Calculated properties

With rev-vdW-DF2, we obtain for scission of surface-bound CCHCCHC into surface-bound CCHC and CHC on Ru(0001) predosed with O to 9.8 atoms/nm² (lateral cell area: 1.02 nm²) (remark: not checked against measurements; the layer rearranges into a higher form than its reference, and a lower one may exist) a surface reaction energy ΔE, each adsorbate in its own cell of 0.61 eV.

With r2SCAN+rVV10//rev-vdW-DF2, we obtain for the decomposition of surface-bound COOH to surface-bound CO and OH on aluminum-terminated RuAl(100) (remark: not checked against measurements) a surface reaction energy ΔE, each adsorbate in its own cell of -0.26 eV.

Calculations on the reaction iPrOH → OiPr* + H* (by O-H scission; iPrOH = isopropanol) on clean Cu(111) (slab cell with a surface area of 0.88 nm²) with r2SCAN+rVV10 (remark: not checked against measurements) yield a ΔE_r for forming the adsorbed products from the non-interacting reactants of -0.94 eV.

Calculations on the reaction SiMe2(nOct)(NMe2) → SiMe2(nOct)* + NMe2* (SiMe2(nOct)(NMe2) = (dimethylamino)dimethyl(octyl)silane) on clean W(110) (slab cell with a surface area of 1.48 nm²) with optB88-vdW//r2SCAN+rVV10 (remark: not checked against measurements) yield an annealed-surface reaction energy, separated reactants to adsorbed products of -2.91 eV.

Calculations on the reaction NiCl2* + SiCl3* → NiCl* + SiCl4* on Ni-terminated δ-Ni2Si(100) (axes b < a < c) with RPBE//rev-vdW-DF2 (remark: this method puts whole depositions too far uphill) yield a surface reaction energy ΔE, each adsorbate in its own cell of 0.90 eV.

Calculations on C₂H₂_ad → 2 CH_ad on Co/Si-terminated CoSi(100) with RPBE//rev-vdW-DF2 (remark: not checked against measurements) yield a surface reaction energy ΔE, each adsorbate in its own cell of 0.23 eV.

With r2SCAN+rVV10, we obtain for the etch step (*O)3Si(CH3) + HF(g) + NH3(g) → (*O)3SiF + CH4(g) + NH3(g) (HF replacing CH3, with NH3 as the proton's relay) on amorphous SiO₂ slab with 4.1 Si-bound CH₃ groups per nm² of surface (initial coordination shell of the reacting Si: 3 O at 1.61, 1.64 and 1.66 Å plus 1 C at 1.84 Å, scissile bond 1.84 Å, supercell area 1.45 nm²) (remark: not checked against measurements; may include the release of crowding strain; one patch of a glass that a learned potential made; one site of one small amorphous model) an energy of the separated products relative to the separated reactants of -1.71 eV, a reaction energy from separated reactants to adsorbed products of -2.02 eV and a desorption energy E_des of both gas-phase products of 0.31 eV.

With r2SCAN+rVV10//rev-vdW-DF2, we obtain for the SiCl* ⟶ Cl* + Si* dissociation on the Si-terminated (110) facet of Mo₅Si₃ (remark: not checked against measurements) a surface reaction energy ΔE, each adsorbate in its own cell of -0.13 eV.

Calculations on the reaction O-H* + ZrCl4 → O-ZrCl3* + HCl (first ligand exchange) on hydroxylated (1̄11) surface of monoclinic HfO₂, bearing 2.3 terminal and 2.3 bridging OH groups per square nanometre (lateral cell area of 1.31 nm²) with rev-vdW-DF2//r2SCAN+rVV10 (remark: not checked against measurements) yield an overall reaction energy, from separated reactants to separated products of -1.41 eV, a reaction energy from separated reactants to adsorbed products, before desorption of -1.95 eV and an energy needed to release the adsorbed product into the gas phase of 0.54 eV.

With optB88-vdW//rev-vdW-DF2, we obtain for Al(CH₂CHCH₂)(CH₃)* → Al(CH₃)* + CH₂CHCH₂* on Al/Rh-terminated RhAl(110) (remark: this method puts whole depositions too far uphill) a surface reaction energy ΔE, each adsorbate in its own cell of -0.46 eV.

With RPBE//rev-vdW-DF2, we obtain for the bond scission of adsorbed CH₃NH₂ that gives CH₃NH* and H* on iridium (111) (remark: not checked against measurements) a surface reaction energy ΔE, each adsorbate in its own cell of 0.44 eV.

With RPBE//rev-vdW-DF2, we obtain for the reaction CH3N* → CH3* + N* on N/Ti-terminated TiN(100) (remark: not checked against measurements) a surface reaction energy ΔE, each adsorbate in its own cell of 1.45 eV.

With rev-vdW-DF2, we obtain for the reaction CH3C* → CH3* + C* on Al/Co-terminated CoAl(110) (remark: not checked against measurements) a surface reaction energy ΔE, each adsorbate in its own cell of 0.63 eV.

With RPBE//rev-vdW-DF2, we obtain for the reaction cyclo[C(CH2CH3)(SiCl)CHCHCHCH]* → (EtCp)* + SiCl* on Si-terminated IrSi(011) (axes b < a < c) (remark: not checked against measurements) a surface reaction energy ΔE, each adsorbate in its own cell of -0.34 eV.

With RPBE//rev-vdW-DF2, we obtain for the reaction Ti(CH3CH(CH3)O)3* → Ti(CH3CH(CH3)O)2* + CH3CH(CH3)O* on Al-terminated γ-TiAl(110) (remark: this method puts whole depositions too far uphill; may include the slab's own magnetism) a surface reaction energy ΔE, each adsorbate in its own cell of 0.47 eV.

Calculations on the surface reaction MoCl(ads) → Mo(ads) + Cl(ads) on Mo(321) with RPBE//rev-vdW-DF2 (remark: this method puts whole depositions too far uphill) yield a surface reaction energy ΔE, each adsorbate in its own cell of -0.13 eV.